Simulation summary

We ran r2SCAN+rVV10 with HSE06 band edges on interstitial H in MgCdGe2As4 (I-4) (in the growth that favours it most) and found that its defect formation energy at mid-gap is 1.48 eV.
When Sr on the Ag site (SrAg) in AgInSe3Zn (Cm) (Δμ at the growth limit of lowest defect ΔHf) is calculated with r2SCAN+rVV10 with HSE06 band edges, the defect formation energy at mid-gap is 1.46 eV.
When Zn vacancy in MgZn2O3 (Imm2) (in the growth that favours it most) is calculated with r2SCAN with HSE06 band edges, the defect formation energy at mid-gap is 3.85 eV.
We ran r2SCAN with HSE06 band edges on Mg on the In site (MgIn) in AlIn2N3 (Cmc2_1) (chemical potential limit: equilibrium with host decomposition phases) (remark: further charges may be stable) and found that its defect formation energy at mid-gap is 1.16 eV.